formula & symmetry & system & theory & remark & result \\
\hline
Na5InS4 & P21/m & (100) surface, 13.4 Å film & EV93 & - & computed minimum direct band gap 2.195 eV \\
In$_4$Hf$_3$ & P4/mbm, no. 127 & Y$_{\mathrm{Hf}}$ center (10-fold site), 1 in 12 & DFT-r2SCAN & - & lattice parameter along the a axis 10.26 Å; c 3.126 Å; doped-site bond distance d$_{avg}$, averaged over the 10 nearest neighbours 3.189 Å; relative change in mean atomic volume 1.111 % \\
(100)-oriented WTa$_6$C$_7$ surface & C2/m, no. 12 & 9.8 Å film & r²SCAN+SOC & - & N(E) within ~0.2 eV of E$_F$ 0.372 states/eV per atom \\
In$_4$RhLa$_3$ & Im$\bar{3}$m, no. 229 & - & DFT-r2SCAN & - & formation energy -0.28 eV per atom \\
Cu2NiZnTe4 & I-42m & Li substituting for Cu, 1 in 8 & PET-OMat-S (machine-learned potential) & - & substitution energy E$_{sub}$ -0.84 eV \\
orthorhombic PtSi & Pnma & W substituting for Pt, 1 in 16 & DFT-PBEsol & - & N(E) within ~0.4 eV of E$_F$ 0.250 states/eV per atom \\
(10$\bar{1}$1)-oriented VScO$_3$ surface & R$\bar{3}$, no. 148 & 8.5 Å film & DFT-HSE06 & - & total magnetic moment per atom 0.40 Bohr magnetons per atom \\
Ba2SiSe2S2 & P21/m & - & MACE-MPA-0 (machine-learned potential) & - & transverse acoustic velocity v$_T$ in polycrystalline form 1.377 km s⁻¹; Debye temperature from elastic wave velocities 149.2 K \\
ZrNbMn4 & P-3m1 & - & PET-OMat-S (machine-learned potential) & - & lowest ω$_{opt}$(Γ) (< 0 if imaginary) 80.63 1/cm \\
PtRhSr$_2$N & P4/mmm, no. 123 & O$_{\mathrm{N}}$ center, 1 in 6 & DFT-r2SCAN & - & lattice parameter along the a axis 5.320 Å; c 3.754 Å; doped-site bond distance d$_{avg}$, averaged over the 2 nearest neighbours 1.990 Å; relative change in mean atomic volume -0.302 % \\
Ca2Ir4NiP3 & P-4m2 & - & DFT-HSE06 & - & N(E) within ~0.4 eV of E$_F$ 0.412 states/eV per atom \\
Sn4BiTe5 & I4/m & - & BEEF-vdW & doubtful: it includes the strain energy of another functional's geometry & formation energy -0.22 eV per atom \\
Ge$_7$SSe$_2$Te$_4$ & Cm, no. 8 & neutral V$_{\mathrm{Se}}$ center (6-fold site), 42-atom cell & DFT-r2SCAN & - & average nearest-neighbor outward relaxation at the defect site -0.066 Å; largest displacement of a host atom 0.305 Å \\
GaMnLa$_3$S$_7$ & P6$_3$, no. 173 & As$_{\mathrm{S}}$ center (site 1 of 3), 1 in 14 & r²SCAN+rVV10 & not the ground state & substitution energy E$_{sub}$ 3.15 eV \\
In3AlAs2Sb2 & Cm & Se substituting for Sb (site 1 of 4), 1 in 8 & DFT-HSE06 & doubtful: it includes the strain energy of another functional's geometry & substitution energy E$_{sub}$ -0.15 eV \\
Zr$_3$GeO$_8$ & Fmm2, no. 42 & - & DFT-HSE06 & - & computed max. energy gap near E$_F$ 5.767 eV; computed HOMO-LUMO energy gap ΔE$_{HL}$ 5.767 eV \\
La$_4$Ac$_2$O$_8$IBr & I4/mmm, no. 139 & - & DFT-r2SCAN & - & computed VBM–CBM gap 3.24 eV \\
Pt$_2$LuSi$_2$ & P4/nmm, no. 129 & Y$_{\mathrm{Lu}}$ center, 1 in 8 & DFT-PBEsol & - & N(E) within ~0.4 eV of E$_F$ 0.440 states/eV per atom \\
Y3RhAg2Ga3 & P-62m & - & rVV10 & doubtful: it includes the strain energy of another functional's geometry & formation energy -0.54 eV per atom \\
Fe2CoGe & F-43m & - & PBEsol+DMFT & - & maximum PM-phase persistent d-shell moment 2.455 μB; max. instantaneous d moment 2.681 μB \\
Hg3STe2 & Imm2 & - & optPBE-vdW & - & formation energy -0.08 eV per atom \\
(010)-oriented Pb$_2$RuKO$_6$ surface & P2$_1$/c, no. 14 & 12.5 Å film & HSEsol & doubtful: it includes the strain energy of another functional's geometry & specific surface energy 0.20 J m-2 \\
Ga$_8$Se$_5$S$_3$ & P3m1, no. 156 & neutral V$_{\mathrm{Se}}$ center (site 2 of 5), 48-atom cell, from the pure elements & PET-MAD-S 1.6+D3(BJ) (machine-learned potential) & - & E$_f$ 3.12 eV \\
KH$_3$Cu$_2$P$_2$O$_8$F$_2$ & C2/m, no. 12 & neutral F$_{\mathrm{i}}$ center, 36-atom cell & MS-B86bl & - & net spin magnetic moment per cell 4.999 μB; largest single-site spin moment (m$_{max}$) 0.891 μB \\